First-principles data

Formula, Space group, Functional, Remark, Result
Hf1 O6 Pb2 Sn1, Pmm2, PBEsol, -, mass per unit volume 9.628 g/cm3; mean nearest-neighbour (NN) spacing 2.128 angstrom; unit-cell parameter a 4.099 angstrom; b-axis lattice constant 8.152 angstrom; c-axis length 4.168 angstrom; Sn-site bond length averaged over the 5 nearest neighbours 2.043 angstrom
AsGaN2, P3m1, PBEsol, -, mass per unit volume 4.971 g/cm3; mean nearest-neighbour (NN) spacing 1.935 angstrom; unit-cell parameter a 3.134 angstrom; c-axis length 6.781 angstrom; As-site bond length averaged over the 4 nearest neighbours 2.312 angstrom
GeSi3C4, Cm, PBEsol, -, mass per unit volume 3.966 g/cm3; mean nearest-neighbour (NN) spacing 1.894 angstrom; unit-cell parameter a 11.56 angstrom; b-axis lattice constant 3.112 angstrom; c-axis length 5.390 angstrom; conventional unit cell angle β 117.8 degrees
Si2 W1 Zr1, P-6m2, PBE, -, mass per unit volume 7.860 g/cm3; mean nearest-neighbour (NN) spacing 2.471 angstrom; unit-cell parameter a 3.920 angstrom; c-axis length 5.258 angstrom; Si-site bond length averaged over the 7 nearest neighbours 2.578 angstrom
Ga1 In1 P2, P3m1, PBE, -, mass per unit volume 4.332 g/cm3; mean nearest-neighbour (NN) spacing 2.446 angstrom; unit-cell parameter a 4.041 angstrom; c-axis length 20.04 angstrom; P-site bond length averaged over the 4 nearest neighbours 2.486 angstrom
Ge2SnSiO8, Pmmm, r2SCAN, -, mass per unit volume 5.986 g/cm3; mean nearest-neighbour (NN) spacing 1.865 angstrom; unit-cell parameter a 2.914 angstrom; b-axis lattice constant 6.322 angstrom; c-axis length 6.326 angstrom; Ge-site bond length averaged over the 6 nearest neighbours 1.905 angstrom
Bi1 Cl5 Li2, I4/m, LDA, doubtful, mass per unit volume 3.666 g/cm3; unit-cell parameter a 8.140 angstrom
Re1 S2 Se2 Ta1, P-6m2, PBE+D3(BJ), -, mass per unit volume 8.438 g/cm3; mean nearest-neighbour (NN) spacing 2.490 angstrom; unit-cell parameter a 3.332 angstrom; c-axis length 12.06 angstrom; Ta-site bond length averaged over the 6 nearest neighbours 2.576 angstrom
Co3 Cu4 Pt1, P3m1, PBEsol, -, mass per unit volume 11.12 g/cm3; mean nearest-neighbour (NN) spacing 2.482 angstrom; unit-cell parameter a 2.554 angstrom; c-axis length 16.55 angstrom; Pt-site bond length averaged over the 12 nearest neighbours 2.621 angstrom
C2 Mo1 Zr1, R-3m, PBE, -, mass per unit volume 7.626 g/cm3; mean nearest-neighbour (NN) spacing 2.235 angstrom; unit-cell parameter a 3.189 angstrom; c-axis length 15.67 angstrom; Zr-site bond length averaged over the 6 nearest neighbours 2.303 angstrom
Mg3HgO4, P2/m, PBE, -, mass per unit volume 6.281 g/cm3; mean nearest-neighbour (NN) spacing 2.179 angstrom; unit-cell parameter a 5.467 angstrom; b-axis lattice constant 3.135 angstrom; c-axis length 10.57 angstrom; conventional unit cell angle β 99.94 degrees
Mg1 O8 V4, F-43m, PBE, -, mass per unit volume 4.153 g/cm3; mean nearest-neighbour (NN) spacing 1.960 angstrom; unit-cell parameter a 8.289 angstrom; V-site bond length averaged over the 6 nearest neighbours 1.995 angstrom